Simulation summary

W5Mo3 (space group P-4m2) / PET-MAD-S 1.6 (machine-learned potential) / minimum optical phonon frequency ω_min at the Γ point (imaginary modes negative): 88.79 cm^-1